Pd₄AuSn (C2/m), +1.5% uniaxial strain along [001], other dimensions held by HSEsol -> DOS within ~0.2 eV of E_F 0.292 states/eV per atom, elastic strain energy 2.263 meV atom⁻¹, σ (uniaxial, tension positive) 3.107 GPa
γ''-NbNi3 (I4/mmm), +2% uniaxial strain along [001] by GGA-PBEsol -> DOS within ~0.2 eV of E_F 0.418 states/eV per atom, Fermi velocity averaged over the Fermi surface 4.024 10⁵ m/s, elastic strain energy 3.292 meV atom⁻¹, σ (uniaxial, tension positive) 4.509 GPa
La2Rh3Ge (R-3m) by GGA-PBEsol -> DOS within ~0.2 eV of E_F 0.515 states/eV per atom, Voigt–Reuss–Hill shear modulus 36.52 GPa, Young's modulus E in the Hill approximation 100.6 GPa, C11 217.4 GPa, C12 73.20 GPa, C13 101.3 GPa
LuSc2S4 (C2/m) by rev-vdW-DF2 -> DOS within ~0.2 eV of E_F 0.306 states/eV per atom
Hf₂ZrLiN (P4/mmm) by optB88-vdW -> DOS within ~0.2 eV of E_F 0.564 states/eV per atom
ZnPSe (Pmn2₁) by r²SCAN -> DOS within ~0.2 eV of E_F 0.355 states/eV per atom, unscreened plasma energy averaged over polarisation directions 4.713 eV, ρ_0λ averaged over transport directions 15.89 10⁻¹⁶ Ω m²
LaZn₂Al₂ (P4/mmm), on the lattice of SrZn2Al2 by rSCAN -> DOS within ~0.2 eV of E_F 0.252 states/eV per atom
AgPt₃ (Pmmm), on the lattice of RhPt3 by DFT-LDA -> DOS within ~0.2 eV of E_F 1.238 states/eV per atom, Fermi velocity averaged over the Fermi surface 3.117 10⁵ m/s
Mo₄ZnInC₂ (P6̄m2) by GGA-PBEsol -> DOS within ~0.2 eV of E_F 0.564 states/eV per atom, Voigt–Reuss–Hill shear modulus 103.2 GPa, Young's modulus E in the Hill approximation 262.8 GPa, C11 326.6 GPa, C12 97.81 GPa, C13 149.6 GPa
strontium disilicide (P6₃mc) by r²SCAN -> DOS within ~0.2 eV of E_F 0.119 states/eV per atom, ab-plane unscreened plasma frequency 2.070 eV, Drude plasma frequency for light polarized along c 2.065 eV, ρ_0λ averaged over transport directions 69.28 10⁻¹⁶ Ω m², ρλ perpendicular to the c-axis 66.14 10⁻¹⁶ Ω m², c-axis resistivity–mean free path product 76.57 10⁻¹⁶ Ω m²
Pt₂Te₂SeS (Pm) by MS1 -> DOS within ~0.2 eV of E_F 0.253 states/eV per atom
LaScPt₂Zn (I4̄m2), +1.5% biaxial strain in the (001) plane by DFT-LDA -> DOS within ~0.2 eV of E_F 0.747 states/eV per atom
Zn₂In₃ (P3̄m1) by DFT-LDA -> DOS within ~0.2 eV of E_F 0.382 states/eV per atom
MgLuCu₂ (Fm3̄m) by DFT-LDA -> DOS within ~0.2 eV of E_F 0.686 states/eV per atom, Fermi velocity averaged over the Fermi surface 5.287 10⁵ m/s
PbGe₂ (P3̄m1) by r2SCAN+SOC -> DOS within ~0.2 eV of E_F 0.125 states/eV per atom
BaRh₂Cu₃ (P6/mmm), on the lattice of BaRh2Zn3 by optB88-vdW -> DOS within ~0.2 eV of E_F 1.010 states/eV per atom
Sr₂BeAs₂ (Cmc2₁) by rMS-RPBEl -> DOS within ~0.2 eV of E_F 0.053 states/eV per atom
PdNi₂Sn₄ (R3̄m), at 16 GPa by HSE -> DOS within ~0.2 eV of E_F 0.238 states/eV per atom
MoPt (Pmma), -2.4% biaxial strain in the (010) plane by HSE -> DOS within ~0.2 eV of E_F 0.445 states/eV per atom, Fermi velocity averaged over the Fermi surface 5.133 10⁵ m/s, elastic strain energy 39.17 meV atom⁻¹, average in-plane stress (σ_xx + σ_yy)/2 (tensile > 0) -17.51 GPa
AgCu₂Al (Pmm2) by r2SCAN+rVV10 -> DOS within ~0.2 eV of E_F 0.255 states/eV per atom, Fermi velocity averaged over the Fermi surface 11.10 10⁵ m/s, unscreened plasma energy averaged over polarisation directions 8.319 eV, ρ_0λ averaged over transport directions 8.363 10⁻¹⁶ Ω m²
Zr₂NbC₂ (C2/c), on the lattice of Ta2NbC2 by HSE -> DOS within ~0.2 eV of E_F 0.372 states/eV per atom
ordered Mo₀.₂₅W₀.₇₅ (P2/m), on the lattice of TiW3 by HSE03+SOC -> DOS within ~0.2 eV of E_F 0.359 states/eV per atom, Fermi velocity averaged over the Fermi surface 7.921 10⁵ m/s
MoOBr₂I₂ (C2/m), -0.75% biaxial strain in the (001) plane by HSE -> DOS within ~0.2 eV of E_F 0.159 states/eV per atom
Ti₂Ag₃ (C2/m) by AM05 -> DOS within ~0.2 eV of E_F 1.111 states/eV per atom, spin polarisation near the Fermi level 19.55 %, largest local magnetic moment (spin contribution) 0.880 Bohr magnetons
TaSi₃Ge₄ (R3m) by GGA-PBEsol -> DOS within ~0.2 eV of E_F 0.538 states/eV per atom
NbSi3CGe3 (Pmm2) by DFT-LDA -> DOS within ~0.2 eV of E_F 0.478 states/eV per atom
CrTiSi₂C₄ (P3m1) by r²SCAN -> DOS within ~0.2 eV of E_F 0.105 states/eV per atom, spin polarisation near the Fermi level 90.94 %, largest local magnetic moment (spin contribution) 1.871 Bohr magnetons
HfS (P63/mmc) by HSE -> DOS within ~0.2 eV of E_F 0.276 states/eV per atom, Fermi velocity averaged over the Fermi surface 5.131 10⁵ m/s
ScZrRuIr (F-43m) by r2SCAN+rVV10 -> DOS within ~0.2 eV of E_F 0.227 states/eV per atom
WRu₂Cu (Fm3̄m) by HSE -> DOS within ~0.2 eV of E_F 0.709 states/eV per atom, Fermi velocity averaged over the Fermi surface 4.144 10⁵ m/s
MnFeInGa (Pmmm), -1% biaxial strain in the (010) plane by optB88-vdW -> DOS within ~0.2 eV of E_F 0.732 states/eV per atom, Fermi velocity averaged over the Fermi surface 3.399 10⁵ m/s, spin polarisation near the Fermi level -43.94 %, largest local magnetic moment (spin contribution) 2.784 Bohr magnetons, elastic strain energy 2.150 meV atom⁻¹, average in-plane stress (σ_xx + σ_yy)/2 (tensile > 0) -2.289 GPa
Ga₄N₃Sb (P3m1), on the lattice of Ga4N3As by BEEF-vdW -> DOS within ~0.2 eV of E_F 0.352 states/eV per atom